Computed values

When CsKRbIrH6 [F-43m] is calculated with DFT (LDA), the E_form is -0.49 eV atom⁻¹.